With r²SCAN+U+rVV10, we obtain for MoRuBa3LiO9 [P-3m1, #164] a compression modulus of 93 GPa.
With r²SCAN+rVV10, we obtain for Sc$_3$Si$_4$Bi$_3$ [Pmm2] a ρ$_{calc}$ of 6.58 g/cm^3, a formation energy with respect to competing phases of 81 meV/atom, a crystal binding energy relative to isolated atoms of 4.41 eV per atom and a density of states at the Fermi level of 0.49 per eV per atom.
With r2SCAN, we obtain for Co3WN5 [P31m] a calculated bandgap of 0.00 eV.
With r2SCAN, we obtain for V$_2$FeIr [Immm] a ρ$_{calc}$ of 11.14 g/cm^3, a formation energy with respect to competing phases of 172 meV/atom, a crystal binding energy relative to isolated atoms of 5.55 eV per atom and a density of states at the Fermi level of 0.90 per eV per atom.